Calculations on CaAg2SiSe4 in I222 (gap: own, wavelength: 589, thickness: 500) with r2SCAN with independent particles and r2SCANh's gap yield a spread of the onset of absorption between polarisations of 0.19 eV, an absorption coefficient at 589 nm of 0.22 per μm, a limiting solar efficiency of a film 500 nm thick of 5.7 % and an electronic permittivity by independent particles of 6.56.
Calculations on Ba5Nb4O15 in P-3m1 (gap: own, wavelength: 589, thickness: 500) with r2SCAN with independent particles and r2SCANh's gap yield a spread of the onset of absorption between polarisations of 0.09 eV, an absorption coefficient at 589 nm of 0.00 per μm, a limiting solar efficiency of a film 500 nm thick of 0.0 %, an electronic permittivity by independent particles of 4.58 and a Abbe number of 26.6.
With r2SCAN with independent particles and G0W0's gap, we obtain for Sr2SbCl in I41/amd a spread of the onset of absorption between polarisations of 0.40 eV, an electronic permittivity by independent particles of 5.41, a limiting solar efficiency of a film 30 nm thick of 7.0 % and an absorption coefficient at 589 nm of 0.00 per μm.
With r2SCAN+U with independent particles and r2SCAN+U's gap, we obtain for CuNa4O3 in Cc, no. 9 a spread of the onset of absorption between polarisations of 0.67 eV, an electronic permittivity by independent particles of 3.40 and an absorption coefficient at 589 nm of 2.31 per μm.
With r2SCAN+rVV10 with independent particles and HSE06's gap, we obtain for Sb2AsS2 in C2/m, no. 12 (gap: HSE06, wavelength: 589, thickness: 500) a spread of the onset of absorption between polarisations of 0.67 eV, an absorption coefficient at 589 nm of 17.42 per μm, a limiting solar efficiency of a film 500 nm thick of 16.6 % and an electronic permittivity by independent particles of 14.39.